YCu5(0001) [P6/mmm]/Li2O(111) [Fm-3m] stack / r2SCAN+rVV10 (remark: this method failed a lab check: work of separation) / work of separation 0.766 J/m²